Rb2LiRhBr6 (space group P-3m1), +1% uniaxial strain along [11-20] / DFT (PBEsol) / static relative permittivity 8.5
AgPt2Zn (space group I-4m2), on the lattice of RhPt2Zn / DFT (PBEsol) / resistivity–mean free path product in the basal plane 11.99 10⁻¹⁶ Ω m² / c-axis resistivity–mean free path product 8.096 10⁻¹⁶ Ω m²
CdSiF₆ (space group R3̄, rhombohedral), +1% equibiaxial strain in (101̄0) / HSE06 hybrid DFT / lowest ω_opt(Γ) (< 0 if imaginary) 82.60 cm⁻¹
RuBiSe (space group P2₁/c, monoclinic) / DFT (PBEsol) (remark: doubtful) / static relative permittivity 42.3